Calculated properties

According to HSE06, the (11-20) surface of β-BBO (BBO) (top layer O, then O and 2 Ba, from the bulk band edges) has an electron affinity of -0.03 eV.

According to HSE06, the (10-10) surface of Ca9O2Sn3 in P-3m1 (top layer CaSn, then 2 Ca, from the bulk band edges) has an electron affinity of 3.08 eV.

At the r2SCAN+U level, the (0 0 1) surface of Co2O11Se2V2 in P21/m (top layer 2 O, then Se, from the bulk band edges) shows an electron affinity of 4.11 eV.

According to r2SCAN+U, the (1 1 0) surface of F6KMoTl2 in Fm-3m (top layer 2 F, then KTl2MoF2, from the bulk band edges) has an electron affinity of 2.61 eV.

At the HSE06 level, the (1 0 0) surface of O5SrTi2 in C2 (top layer O, then Sr, from the bulk band edges) shows an electron affinity of 3.89 eV.

At the HSE06 level, the (1 3 -1) surface of AgBS2 in C2/c (top layer S, then B, from the bulk band edges) shows an electron affinity of 3.34 eV.

According to r²SCAN, the (010) surface of BiMgO(AsO4) in P-1 (ending in O over As, from the bulk band edges) has an electron affinity of 3.98 eV.

At the r²SCAN level, the (1 0 1) surface of CrN (chromium nitride) in Immm (top layer N, then Cr, from the bulk band edges) shows an electron affinity of 5.54 eV.

According to r²SCAN, the (1 0 -1) surface of AlO9V3 in C2/c (top layer O, then O, from the bulk band edges) has an electron affinity of 6.53 eV.

At the HSE06 level, the (1 0 2) surface of BaCuSF (barium copper sulfur fluoride) in P4/nmm (top layer CuF, then Ba, from the bulk band edges) shows an electron affinity of 1.10 eV.

According to r²SCAN, the (11-20) surface of O9Si3SnSr in P-6c2 (top layer SiO2, then O, from the bulk band edges) has an electron affinity of 3.65 eV.

According to HSE06, the (001) surface of BaRuO4F in P-1 (ending in O over F, from the bulk band edges) has an electron affinity of 5.19 eV.

According to r²SCAN, the (1 0 2) surface of AlNbO8Sr4 in P21/c (top layer O, then Nb, from the bulk band edges) has an electron affinity of 1.92 eV.

According to HSE06, the (0 0 1) surface of K2NaO3Tl in P21/c (top layer 2 O, then NaTl, from the bulk band edges) has an electron affinity of 2.68 eV.

According to HSE06, the (1 0 0) surface of B1 barium telluride (top layer BaTe, then BaTe, from the bulk band edges) has an electron affinity of 2.48 eV. Experimentally, BaTe (cubic, Fm-3m) has an electron affinity of 1.43 eV (298 K).

At the r2SCAN+U level, the (0 0 1) surface of Ag2Co3O14P4 in P-1 (top layer O, then Ag, from the bulk band edges) shows an electron affinity of 3.87 eV.

At the HSE06 level, the (1 1 1) surface of Ba2H6Ru in Fm-3m (top layer Ba, then 3 H, from the bulk band edges) shows an electron affinity of 0.40 eV.

At the HSE06 level, the (0001) surface of AgP2ScSe6 in P-31c (top layer 3 Se, then P, from the bulk band edges) shows an electron affinity of 3.80 eV.

At the HSE06 level, the (0 0 1) surface of BeP4Si2Zn in I-4 (top layer a half-occupied layer of ZnSi, then 2 P, from the bulk band edges) shows an electron affinity of 3.15 eV.

At the HSE06 level, the (0 0 1) surface of O7SbSc3 in C2221 (top layer Sc2O3, then 2 O, from the bulk band edges) shows an electron affinity of 0.73 eV.

At the r2SCAN+U level, the (0 1 0) surface of CrF6Sr in C2/m (top layer 2 F, then SrCrF2, from the bulk band edges) shows an electron affinity of 7.25 eV.

According to r²SCAN, the (0 0 1) surface of Ruddlesden-Popper Al2La2O7Sr (top layer O, then La, from the bulk band edges) has an electron affinity of 0.94 eV.

At the r²SCAN level, the (0 1 0) surface of LiH2PO3 (lithium dihydrogen phosphite) in Pna21 (top layer H, then H (out of Li2H2), PO, O, O, H, Li2H (out of Li2H2) and O, from the bulk band edges) shows an electron affinity of -0.92 eV.

At the HSE06 level, the (1 0 1) surface of stannite copper cadmium germanium selenide (top layer a half-occupied layer of Cd, then Se, from the bulk band edges) shows an electron affinity of 4.54 eV.

According to r²SCAN, the (1 0 2) surface of BeO2Zn in I-42d (top layer O, then Zn2Be2O2, from the bulk band edges) has an electron affinity of 3.33 eV.

At the HSE06 level, the (1 1 0) surface of AgCr4InSe8 in F-43m (top layer a half-occupied layer of Se, then AgInCr2Se4, from the bulk band edges) shows an electron affinity of 5.25 eV.

According to r2SCAN+U, the (1 0 0) surface of BaCaO9P2V in P21/c (top layer a half-occupied layer of O, then a half-occupied layer of O and O, from the bulk band edges) has an electron affinity of 4.75 eV.

According to r²SCAN, the (1 1 2) surface of ZnSO4 (zinc sulphate) in Cmcm (top layer O, then O, from the bulk band edges) has an electron affinity of 3.91 eV.

According to HSE06, the (1 0 0) surface of GeIn2S4 in C2/m (top layer a half-occupied layer of Ge, then S, from the bulk band edges) has an electron affinity of 4.13 eV.

At the r2SCAN+U level, the (0 1 0) surface of Ba2CrO4 in P21/c (top layer a half-occupied layer of Ba2O2, then Ba, pattern: 1 of 2 that end so, from the bulk band edges) shows an electron affinity of 0.54 eV.

At the HSE06 level, the (01-11) surface of ordered Ge0.5Si0.5O2 in P3121 (top layer a half-occupied layer of GeO2, then GeO2 and Si, from the bulk band edges) shows an electron affinity of 3.01 eV.

At the r2SCAN+U level, the (11-1) surface of MnTiO4 in P21/c (ending in O over MnTiO2, from the bulk band edges) shows an electron affinity of 6.28 eV.